formula  symmetry  case  theory  remark  result
GeC  -  ultrathin sheet, uniaxial Δa/a0 = +1.6% at fixed transverse dimensions, with a the shortest lattice vector  PET-MAD-S 1.6 (machine-learned potential)  -  lowest zone-center optical phonon frequency (negative if imaginary) 273.4 1/cm
Ti4CoIr3Sb4  P-43m  -  PBEsol  -  lowest zone-center optical phonon frequency (negative if imaginary) 97.45 1/cm; birefringence (ne − no) 0.000
CdHg4ZnS6  Cm, No. 8  -  PET-OMat-S (machine-learned potential)  -  lowest zone-center optical phonon frequency (negative if imaginary) 26.35 1/cm
Cd3CS  Pmmm, No. 47  -  MACE-MPA-0 (machine-learned potential)  doubtful: it relaxed to a cell whose proportions differ from the given one's by over 8%  lowest zone-center optical phonon frequency (negative if imaginary) -75.08 1/cm
ordered PbS0.25Se0.75  P4/mmm, No. 123  uniaxial strain ε = -1.5% along [001]  PBEsol  -  lowest zone-center optical phonon frequency (negative if imaginary) 10.67 1/cm
Ga2Al2AsSb3  R3m  -1.5% uniaxial strain along [0001]  r²SCAN  -  lowest zone-center optical phonon frequency (negative if imaginary) 39.71 1/cm
NiPS3  -  ultrathin sheet, biaxial in-plane strain ε = +4.5%  PET-OMAD-S (machine-learned potential)  -  lowest zone-center optical phonon frequency (negative if imaginary) 50.92 1/cm
PbSnSe2  R-3m, No. 166  -  LDA  -  lowest zone-center optical phonon frequency (negative if imaginary) 28.52 1/cm